Calculated properties

VWMo (Cm) | r2SCAN | reflectance at 450 nm: 58 % | reflectance at 550 nm: 56 % | reflectance at 633 nm: 58 % | reflectance at 650 nm: 59 %
monoclinic AlCaIrZn (C2/m, #12) | r2SCAN | reflectance at 450 nm: 53 % | reflectance at 550 nm: 53 % | reflectance at 633 nm: 53 % | reflectance at 650 nm: 54 %